Calculated properties

bare TiN(100) surface versus an amorphous SiO$_{2}$ surface with 4.1 OH per nm², initial uptake of tricarbonyl(trimethylenemethane)ruthenium after the inhibitor 3-hexyne (100 Pa; a full layer wherever it stays), precursor at 10 Pa / transition-state theory on r2SCAN+rVV10 (no better than guessing on published processes) (remark: this method missed its lab check on sticking probabilities; first steps on ideal surfaces, not a film's selectivity; one patch of a glass that a learned potential made; the limits are for a further step that takes 1 s or no time; the reference surface relaxed to a lower form; the slab has a lower form; this approach missed its lab check on selectivity; uptake on TiN(100) is rough) / lower limit of log10 of the uptake rate on TiN(100) over that on SiO$_{2}$ at 150 °C: -16.5 / lower limit of log10 of the uptake rate on TiN(100) over that on SiO$_{2}$ at 250 °C: -15.7 / lower limit of log10 of the uptake rate on TiN(100) over that on SiO$_{2}$ at 350 °C: -15.0 / upper bound on log10(r_TiN(100)/r_SiO$_{2}$) at 150 °C: -11.7 / upper bound on log10(r_TiN(100)/r_SiO$_{2}$) at 250 °C: -8.1 / upper bound on log10(r_TiN(100)/r_SiO$_{2}$) at 350 °C: -4.9